Computed values

PBEsol on r²SCAN geometries gives Zr on Al's site in Ni2Al3 in P-3m1 (the lowest of the inequivalent sites) (remark: not checked against measurements) a solution energy of Zr relative to bulk Zr and bulk Al of 1.14 eV.
CCSD(T)//ωB97X-D3(BJ) gives the gas-phase dissociative electron attachment e⁻ + GeCl2(PMe3) → GeCl(PMe3)⁻ + Cl (remark: not checked against measurements) a 0 K thermochemical threshold energy of 3.33 eV.
HSE predicts that a Co dopant on a Si site (Co_Si) in orthorhombic silicon carbodiimide nitride in No. 41 has a nearest-neighbour distance d_NN of Co (neighbour: N), charge -2 of 1.91 Å and a Co off-site displacement, q = -2 of 0.21 Å.
r²SCAN on r²SCAN+rVV10 geometries predicts that an N atom (bonded to 2 C and Ge; N-C 1.47 to 1.48 Å, N-Ge 1.89 Å) of intact adsorbed Ge(NMe2)4 on clean Cu(111) surface (coverage 1.14 per nm²) has a Bader charge on N in the ground state of -1.22 e.
HISS gives Re on Ti's site in tetragonal SrTiO3 in I4/mcm (net spin 1 μB at charge +2 and 2 μB at charge +1) (remark: depends on the cell's size; may include a distortion of the host itself; such barriers missed their lab check, and real ones can be far lower) a Marcus barrier for electron capture in charge state +2 of 0.04 eV and a ΔE_b for h⁺ capture (Marcus), initial charge state +1 of 0.56 eV.
RPBE on rescaled r²SCAN geometries gives cleavage through a sheet of interstitial H in the (111) plane of Rh in Fm-3m (5.33 H per nm² or 1 per 3 primitive cells of the plane, neutral cell, cut between atomic planes 2.19 Å apart) (remark: not checked against measurements; may be of another magnetic state) a change in unrelaxed cleavage energy per H atom with respect to the pristine crystal of -0.64 eV, a rigid-block cohesive strength estimated at the separation of maximum traction in r2SCAN of 27.1 GPa and a relative change in peak traction compared with the pure crystal, estimated at the r2SCAN peak opening of -9.5 %.
r²SCAN+rVV10//rev-vdW-DF2 gives the reaction Ru(chd)(CO)3* → Ru(chd)(CO)2* + CO* on Al-terminated RuAl(100) precovered with 1.2 chd per nm² (1.61 nm² cell, chd: 1,3-cyclohexadiene) (remark: the same calculation in rev-vdW-DF2 missed its lab check on clean surfaces' barriers; the saddle has no imaginary mode on a rigid slab; any barrier to entering the layer is left out; DFT didn't follow the whole path) an energy of the activated complex relative to the reactant in the gas phase of -0.45 eV.
HSE predicts that an O-site vacancy (V_O) in theta-aluminium oxide (on the O site with 3 Al neighbours at a mean 1.83 Å, net spin 0 μB at charge +2 and 1 μB at charge +1) (remark: one charge is never the lowest (negative U)) has a mass-weighted displacement ΔQ between charge states +2 and +1 of 6.48 amu^½ Å and a max. atomic displacement, +2/+1 of 1.14 Å.
PBE0-D3(BJ)//ωB97X-D3(BJ) gives the gas-phase dissociative ionization e⁻ + RhCp(vtms) → RhCp⁺ + SiMe3(vinyl) + 2 e⁻ (vtms: vinyltrimethylsilane) (remark: not checked against measurements) a 0 K thermochemical threshold energy of 8.84 eV.
LAK on r²SCAN geometries gives an O atom (bonded to 1 Ga and 3 Zn; 3.34 Å from the defect) at an O vacancy (charge +2; the missing O was bonded to 1 Ga and 3 Zn; nearest metals Ga at 2.0 Å, Zn at 2.1 Å, Zn at 2.7 Å, Zn at 2.8 Å and Ga at 3.4 Å) in amorphous In-Ga-Zn-O (In:Ga:Zn = 1:3:6) (remark: such values missed their lab check; a learned potential made the glass) a C_Q(¹⁷O) of 2.33 MHz.
binary-encounter-Bethe (BEB) theory on G0W0 levels//ωB97X-D3(BJ) predicts that gaseous VO (name: vanadium monoxide) (remark: not checked against measurements) has a rate coefficient for ionization by electron impact (Maxwell–Boltzmann distribution, k_BT_e = 2 eV) of 5.8e-16 m³/s, a rate coefficient for ionization by electron impact (Maxwell–Boltzmann distribution, k_BT_e = 3 eV) of 3.1e-15 m³/s, a rate coefficient for ionization by electron impact (Maxwell–Boltzmann distribution, k_BT_e = 5 eV) of 1.4e-14 m³/s and a rate coefficient for ionization by electron impact (Maxwell–Boltzmann distribution, k_BT_e = 10 eV) of 5.4e-14 m³/s.
r²SCAN gives an O atom (bonded to 3 Ga at 1.85 to 2.06 Å) (the lower in coupling of 2 such) in amorphous oxide of Ga and Zn in the atomic ratio 5:1 (defect-free, quenched sample 6) (remark: such values missed their lab check; a learned potential made the glass) a C_Q(¹⁷O) of 4.52 MHz and an asymmetry parameter η of the electric field gradient tensor of 0.21.